[HSE] InGaZnO₄ (indium gallium zinc oxide) (P2/m), N_O–N_O pair, Ga and Zn ordered in rows, charge +1, spin 1/2, on the O site with 2 Ga and 2 Zn at a mean 1.99 Å and the O site with 2 Ga and 2 Zn at a mean 1.99 Å, about C2h symmetry, nucleus: N with 1 N at 1.39 Å, 1 Ga at 1.85 Å and 2 Zn at 2.27 to 2.29 Å, part of the defect and with the most spin, mean of 2 alike: principal ¹⁴N hyperfine value (smallest in size) = -4.25 MHz, principal ¹⁴N hyperfine value (middle in size) = -5.49 MHz, principal ¹⁴N hyperfine value (largest in size) = 59.7 MHz, core-polarization part of the isotropic ¹⁴N hyperfine coupling = -21.5 MHz
[HSE] BiSbTe₃ (P2/m), Cl_Te, ordered alloy, 1e site, 2 Sb + 4 Bi neighbours at a mean 3.23 Å: distance from the Cl atom to its nearest neighbour, Bi (charge +1) = 3.20 Å, displacement of the Cl atom from the lattice site (charge +1) = 0.02 Å
[r2SCAN on HSE06 geometries] AlN (aluminium nitride), Nᵢ–Nᵢ pair, charge -1, spin 1/2, about C1 symmetry, nucleus: Al with 5 N at 1.93 to 2.04 Å, 2.04 Å from the atom with the most spin (remark: the isotropic part lacks core polarization): isotropic ²⁷Al hyperfine coupling a = -4.88 MHz, axial ²⁷Al hyperfine coupling b (A∥ = a + 2b) = 3.59 MHz
[PBEsol ΔSCF on r2SCAN+rVV10 geometries] am-HfO₂ with a surface OH concentration of 6.7 per nm², F atom (bonded to Ta, and to Hf of the surface; F-Ta 2.11 Å, F-surface Hf 2.18 Å) of intact adsorbed TaF5, adsorbate coverage of 0.84 per nm² (remark: not checked against measurements; one small patch, and a learned potential made the glass): core-level F 1s binding-energy shift (relative to F bonded to Ta in gaseous TaF5, a mean over 5 such atoms) = -3.35 eV
[transition-state theory on RPBE//r2SCAN+rVV10] TiN(111) where the next N layer is entirely NH, reaction N-H* + TiBr4 → N-TiBr3* + HBr (first ligand exchange), A = 0.93 nm² per surface cell (remark: r2SCAN+rVV10 missed its lab check on barriers; a higher saddle may lie on the way; a lower path may exist): log10 of the rate of crossing the barrier in s⁻¹ (from the gas at 1 Torr, per free site, 200 °C) = -13.7, log10 of the rate of crossing the barrier in s⁻¹ (from the gas at 1 Torr, per free site, 300 °C) = -11.2, log10 of the rate of crossing the barrier in s⁻¹ (from the gas at 1 Torr, per free site, 400 °C) = -9.4, log10 of the rate constant of crossing the barrier in s⁻¹ (from the adsorbed state, 100 °C) = -8.7, log10 of the rate constant of crossing the barrier in s⁻¹ (from the adsorbed state, 200 °C) = -4.4, log10 of the rate constant of crossing the barrier in s⁻¹ (from the adsorbed state, 300 °C) = -1.5
[ωB97M-V//r2SCAN+rVV10] α-cristobalite SiO2(101) with 4.9 single silanols per nm², reaction O-VOCl2* + H2O → O-VCl2(OH)2* (addition across a double bond; following O-H* + VOCl3 → O-VOCl2* + HCl; the grafted V is bonded to one O of the surface), 1.63 nm² cell (remark: not checked against measurements): activation barrier (from the adsorbed state) = 1.45 eV, transition-state energy (relative to the separated reactants) = 0.78 eV, reverse barrier = 0.10 eV
[r²SCAN] near-interface H interstitial in Si₃N₄/Si(111), depth of 0.8 Å in amorphous Si₃N₄ from interface 2, 1 N neighbor(s) in charge state +1, 1 Si neighbor(s) in charge state -1 (remark: one site in one model; shallow levels aren't counted; the H stays a proton, with its electrons on the stack's own atoms): stable charge with the Fermi level at the VBM of Si = 1 e, stable charge with the Fermi level at the CBM of Si = -1 e
[HSE06//r2SCAN+rVV10] fluorinated MgO(111) with 13.1 bridging fluorine atoms per nm², after uptake of 4.4 HF per nm², reaction HF(g) → HF(surface, split or whole), surface area of 0.92 nm² per cell (remark: not checked against measurements; a rebuilt layer, which a real surface needn't reach): mean reaction energy (from zero up to this coverage) = -0.95 eV, mean reaction energy (from 2.2 per nm² up to this coverage) = -1.72 eV
[RPBE on r2SCAN geometries] Mo₃Si (trimolybdenum silicide) (Pm3̄n), Fe diffusion by exchange with a vacancy, substitutional on the Mo site, paired with a Mo vacancy, chemical potentials limited by the elemental phases or spontaneous vacancy formation, competing compounds neglected (remark: the same calculation in r2SCAN missed its lab check; an upper bound; diffusion in real samples may be far faster): activation energy of diffusion with equilibrium vacancies (Mo-rich) = 4.03 eV, activation energy of diffusion with equilibrium vacancies (Si-rich) = 3.62 eV
[harmonic transition-state theory on r2SCAN+rVV10//rev-vdW-DF2] AlCl₃* dissociation to AlCl₂* + Cl* on the (110) face of Al-terminated Al₃Ti carrying 3.6 CH₃CH(CH₃)O per nm², in-plane cell area 1.4 nm² (remark: the same calculation in rev-vdW-DF2 missed its lab check on clean surfaces' barriers; the layer rearranges into a higher form than its reference, and a lower one may exist; an adsorbed state may be short-lived; no saddle was found on the path; may be too fast, as any rise to the separated fragments isn't counted): log10 of the forward rate constant in s⁻¹ (200 °C) = 10.6, log10 of the forward rate constant in s⁻¹ (300 °C) = 11.0, log10 of the forward rate constant in s⁻¹ (400 °C) = 11.4
[HSE] HfZrO₄ (hafnium zirconate) (Pc), W_Hf–Hᵢ pair, N↑ − N↓ equivalent to 1 μB at q = +2 and 2 μB at q = +1, higher-lying local minimum at q = +1 (remark: the pair isn't bound at some charges; such energies were too low in their lab check): vertical emission energy if radiative (electron capture at charge +2) = 1.38 eV, vertical photoionization energy (electron release from charge +1) = 3.25 eV
[ωB97M-V//r2SCAN+rVV10] (112̄0)-oriented α-AlF₃, ligand transfer F* + SiHCl(CH3)2 → Cl* + SiHF(CH3)2, which hands Cl to a top Al atom (originally bonded to 5 F), surface area of 1.39 nm² per cell (remark: r2SCAN+rVV10 missed its lab check on barriers; a lower path may exist): activation barrier (from the adsorbed state) = 0.75 eV, transition-state energy (relative to the separated reactants) = -0.28 eV, reverse barrier (from the adsorbed products) = 0.47 eV